Computed values

Within GGA-PBEsol, WMo3N2 (Imm2) (+3% biaxial strain in the (001) plane, other dimensions held) is found to have a near-Fermi-level density of states (DOS, window half-width ≈ 0.2 eV) of 0.598 states/eV per atom, a strain energy E$_{s}$ of 48.91 meV atom⁻¹ and an average in-plane stress (tensile positive) of 20.39 GPa.
tetragonal CdCaF$_{4}$ (P4/mmm, No. 123) was studied in LDA, where its atomic volume equals 12.8 Å³ per atom.